Calculated properties

1. low-density amorphous structure of InGaZnO$_{4}$ at 5.53 grams per cubic centimetre, In atom (with a share of the trapped electrons; neighbours O at 2.18, 2.23, 2.28 and 2.38 Å; nearest metal Zn at 2.57 Å; 1.72 Å from the defect) at an O vacancy holding one H (charge -1; as H on metal; the missing O was bonded to 3 In and 1 Zn; nearest metals In at 1.7 Å, Zn at 2.0 Å, In at 2.5 Å, In at 2.7 Å and In at 2.8 Å): r2SCAN (remark: such values missed their lab check, which had only other elements; a learned potential made the glass; it may ionize in a larger cell; metals trap two of the electrons, and in HSE06 such forms are almost never as stable as charge +1) indium-115 quadrupolar coupling C_Q -262 MHz, EFG asymmetry parameter η 0.29
2. amorphous ternary oxide containing indium and gallium in a mole ratio of 2 to 1, In atom (bonded to 6 O; 3.23 Å from the defect) at interstitial H (charge -1; as H on metal; nearest metals In at 1.9 Å, In at 1.9 Å, Ga at 2.5 Å, Ga at 2.6 Å and In at 3.2 Å): LAK on r²SCAN geometries (remark: such values missed their lab check, which had only other elements; a learned potential made the glass; usually not the lowest form at this charge; includes a lasting rearrangement of the glass) indium-115 quadrupolar coupling C_Q -158 MHz
3. amorphous ternary oxide containing indium and gallium in a mole ratio of 3 to 1, In atom (bonded to 6 O at 2.07 to 2.35 Å), defect-free, melt-quenched sample 4: HSE06 on r²SCAN geometries (remark: such values missed their lab check, which had only other elements; a learned potential made the glass) indium-115 quadrupolar coupling C_Q 74 MHz
4. amorphous In-Ga-Zn oxide (In:Ga:Zn = 5:1:6), In atom (bonded to 5 O and 1 H; to 6 O without the defect; 2.13 Å from the defect) at an O vacancy holding one H (charge +1; as H on metal; the missing O was bonded to 3 In; nearest metals In at 2.1 Å, In at 2.3 Å, In at 2.6 Å, In at 2.9 Å and In at 3.3 Å): HSE06 on r²SCAN geometries (remark: such values missed their lab check, which had only other elements; a learned potential made the glass; the sign means little, as η is near 1) indium-115 quadrupolar coupling C_Q 307 MHz
5. amorphous ternary oxide containing indium and zinc in a mole ratio of 5 to 1, In atom (bonded to 6 O at 2.03 to 2.46 Å), defect-free, melt-quenched sample 2: r²SCAN with semicore states (remark: such values missed their lab check, which had only other elements; a learned potential made the glass) indium-115 quadrupolar coupling C_Q -344 MHz
6. a-InGaZnO (In:Ga:Zn = 3:1:1), In atom (bonded to 5 O; 3.18 Å from the defect) at an O vacancy holding one H (charge +1; as H on metal; the missing O was bonded to 1 In and 3 Zn; nearest metals Zn at 2.0 Å, Zn at 2.1 Å, Zn at 2.4 Å, In at 2.5 Å and In at 3.0 Å): HSE06 on r²SCAN geometries (remark: such values missed their lab check, which had only other elements; a learned potential made the glass) indium-115 quadrupolar coupling C_Q 274 MHz
7. amorphous ternary oxide containing indium and zinc in a mole ratio of 1 to 5, In atom (with a share of the trapped electrons; neighbours O at 2.08, 2.13 and 2.18 Å; nearest metal In at 2.98 Å; 1.76 Å from the defect) at an O vacancy (charge 0; the missing O was bonded to 3 In; nearest metals In at 1.8 Å, In at 1.9 Å, In at 2.3 Å, Zn at 3.1 Å and Zn at 3.2 Å): LAK on r²SCAN geometries (remark: such values missed their lab check, which had only other elements; a learned potential made the glass) indium-115 quadrupolar coupling C_Q -227 MHz, EFG asymmetry parameter η 0.82
8. amorphous In2O3, In atom (bonded to 5 O; 3.95 Å from the defect) at an O vacancy holding one H (charge +1; as H on metal; the missing O was bonded to 3 In; nearest metals In at 2.1 Å, In at 2.3 Å, In at 3.1 Å, In at 3.7 Å and In at 3.9 Å): r2SCAN (remark: such values missed their lab check, which had only other elements; a learned potential made the glass; includes a lasting rearrangement of the glass) indium-115 quadrupolar coupling C_Q 144 MHz, EFG asymmetry parameter η 0.87
9. amorphous In-Ga-Zn oxide (In:Ga:Zn = 2:1:1), In atom (bonded to 5 O; 3.50 Å from the defect) at an O vacancy holding one H (charge +1; as H on metal; the missing O was bonded to 2 In and 2 Zn; nearest metals Zn at 2.0 Å, In at 2.2 Å, In at 2.2 Å, Zn at 2.5 Å and Zn at 3.5 Å): LAK on r²SCAN geometries (remark: such values missed their lab check, which had only other elements; a learned potential made the glass) indium-115 quadrupolar coupling C_Q -155 MHz
10. a-InGaZnO (In:Ga:Zn = 3:1:2), In atom (bonded to 6 O; 3.56 Å from the defect) at an O vacancy (charge +2; the missing O was bonded to 3 In and 1 Ga; nearest metals Ga at 2.2 Å, In at 2.3 Å, In at 2.4 Å, In at 2.5 Å and Zn at 3.2 Å): HSE06 on r²SCAN geometries (remark: such values missed their lab check, which had only other elements; a learned potential made the glass) indium-115 quadrupolar coupling C_Q 204 MHz
11. amorphous ternary oxide containing indium and gallium in a mole ratio of 1 to 1, In atom (bonded to 6 O; 3.61 Å from the defect) at interstitial H (charge -1; as H on metal; nearest metals In at 1.9 Å, In at 2.3 Å, In at 2.7 Å, In at 3.2 Å and Ga at 3.4 Å): r2SCAN (remark: such values missed their lab check, which had only other elements; a learned potential made the glass; usually not the lowest form at this charge) indium-115 quadrupolar coupling C_Q 168 MHz, EFG asymmetry parameter η 0.67
12. a-InGaZnO (In:Ga:Zn = 4:1:1), In atom (neighbours O at 2.10, 2.15, 2.25, 2.28 and 2.29 Å; H at 2.09 Å; nearest metal Zn at 3.14 Å; 2.09 Å from the defect) at an O vacancy holding two H (charge 0; as two H on metals; the missing O was bonded to 3 In and 1 Ga; nearest metals In at 2.2 Å, In at 2.2 Å, In at 2.2 Å, Ga at 2.3 Å and In at 3.1 Å): r2SCAN (remark: such values missed their lab check, which had only other elements; a learned potential made the glass) indium-115 quadrupolar coupling C_Q 199 MHz, EFG asymmetry parameter η 0.62
13. amorphous In-Ga-Zn oxide (In:Ga:Zn = 2:2:1), In atom (bonded to 5 O at 2.06 to 2.31 Å), defect-free, quenched sample 1: r2SCAN (remark: such values missed their lab check, which had only other elements; a learned potential made the glass; the sign means little, as η is near 1) indium-115 quadrupolar coupling C_Q -91 MHz, EFG asymmetry parameter η 0.97